DFT results

[RPA@r²SCAN] ZrSiP2 (space group Pm) (remark: doubtful: it includes the strain energy of another functional's geometry): formation energy per atom = -0.83 eV/atom
[SevenNet-l3i5 (machine-learned potential)] rhombohedral ordered Cd₀.₆Mg₀.₄S₀.₂Se₀.₈ (space group R3m): lowest Γ-point phonon frequency excluding acoustic modes (imaginary reported as negative) = 27.85 cm⁻¹
[PET-MAD-S 1.6 (machine-learned potential)] Zn2Ge2P3Sb (space group C2) (remark: without LO-TO splitting): highest phonon wavenumber at q = 0 (without LO–TO splitting) = 358 cm⁻¹
[WC] Mg4LaY (space group F-43m): mean atomic volume = 26.2 Å³/atom
[DFT-PBEsol] cubic Li₃Te (space group Pm3̄m) (remark: doubtful): mean Fermi speed = 7.699 10⁵ m/s
[PET-OMAD-S (machine-learned potential)] rhombohedral Sc₂Se₃ (space group R3̄c): mean atomic volume = 23.6 Å³/atom
[DFT (LDA)] AuIn3 (space group Pmm2): formation energy per atom = -0.02 eV/atom
[PBEsol+DMFT] monoclinic WTiN (space group P2/m): maximum dynamically screened moment of a d shell in the paramagnetic state = 0.086 μ_B, maximum equal-time d-shell moment = 1.508 μ_B, quasiparticle mass renormalization = 1.085
[DFT (LDA)] cubic AgTlInAlF₆ (space group F4̄3m): formation energy per atom = -2.54 eV/atom
[r²SCAN0] thortveitite-type In2Ge2O7 (space group C2/m), +1.5% biaxial strain in the (001) plane, other dimensions held: theoretical band gap = 4.73 eV [observed: unstrained In2Ge2O7 (C2/m): band gap 4.43 eV]
[DFT-r2SCAN] InTi2Mo (space group P4/mmm): mean atomic volume = 17.4 Å³/atom
[r²SCAN+SOC] orthorhombic Ag₃Al₅ (space group Amm2): formation energy per atom = 0.01 eV/atom
[PET-OMAD-S (machine-learned potential)] rhombohedral In₃Ga₂B₂As₇ (space group R3m): mean atomic volume = 22.3 Å³/atom
[DFT-PBEsol] rhombohedral LuSc₃GaN₅ (space group R3m): formation energy per atom = -1.63 eV/atom
[DFT-PBEsol] HgPbS2 (space group Cm) (remark: without LO-TO splitting): highest phonon wavenumber at q = 0 (without LO–TO splitting) = 285 cm⁻¹
[PET-OMAD-S (machine-learned potential)] MgAg2SiS4 (space group P-42m) (remark: without LO-TO splitting): highest phonon wavenumber at q = 0 (without LO–TO splitting) = 484 cm⁻¹
[DFT-HSE06] orthorhombic ordered Al₀.₂₅Ga₀.₇₅P₀.₅As₀.₂₅Sb₀.₂₅ (space group Pmm2): formation energy per atom = -0.44 eV/atom
[DFT-r2SCAN] tetragonal Nb₄N₅ (space group I4/m), (001) in-plane biaxial strain of -0.8%: lowest Γ-point phonon frequency excluding acoustic modes (imaginary reported as negative) = 138.5 cm⁻¹
[DFT-r2SCAN] monoclinic CsKAuP (space group P2₁/m): average distance from K to its 15 nearest neighbors = 3.840 Å
[DFT-PBEsol] tetragonal YAuZn₂Ge (space group I4mm): mean atomic volume = 18.3 Å³/atom
[r²SCAN+SOC] rhombohedral LuTiN₂ (space group R3̄m): density of electronic states g(E) within roughly 0.2 eV on either side of the Fermi level = 0.337 states/eV per atom, mean Fermi speed = 5.633 10⁵ m/s
[DFT-PBEsol] Y2Co2In (space group Immm), on the lattice of Y2Ir2In: theoretical band gap = 0.00 eV
[DFT-HSE06] tetragonal Cd₃SnS₄ (space group I4̄2m): theoretical band gap = 1.96 eV
[DFT-HSE06] tetragonal ordered AuIn₀.₅Al₁.₅ (space group P4̄m2): theoretical band gap = 0.00 eV
[DFT-r2SCAN] monoclinic TaWMo₂C₄ (space group P2/m): density of electronic states g(E) within roughly 0.2 eV on either side of the Fermi level = 0.502 states/eV per atom
[mBEEF] tetragonal KNaS (space group P4/nmm): mean atomic volume = 27.9 Å³/atom
[DFT-PBEsol] orthorhombic Ca₂Rh₃Ni₂B₄ (space group Fmmm): theoretical band gap = 0.00 eV
[PET-OMAD-S (machine-learned potential)] RbRhSe2 (space group R3m): formation energy per atom = -0.70 eV/atom
[HSE06+D3(BJ)] orthorhombic TeSe₃O₈ (space group Ama2), under uniaxial strain of -1% in the [010] direction: mean atomic volume = 14.6 Å³/atom
[DFT-HSE06] rhombohedral Pb₃SnSe₃Te (space group R3m), -3% (0001) biaxial strain, out-of-plane dimension fixed: theoretical band gap = 0.18 eV
[DFT-PBEsol] triclinic ordered Hf₀.₇₅Zr₀.₂₅O₂ (space group P1): bulk modulus = 193 GPa
[DFT-r2SCAN] monoclinic ordered Mg₁.₅Zn₀.₅OS (space group C2): electron effective mass m* = 0.27 m₀